First-principles data

B3LYP-D4/C-PCM with no outer waters predicts that aqueous [Mn(H3SiO4)2(H2O)4] (octahedral, sextet, ligand bound by 2 O, protonated at O ×6; ligand, in any protonation state: silicate) has a shortest manganese–ligand oxygen bond distance of 2.075 angstrom, a longest Mn–O(L) distance of 2.122 angstrom, a shortest manganese–water bond length of 2.265 angstrom and a largest Mn–O_w bond distance of 2.382 angstrom.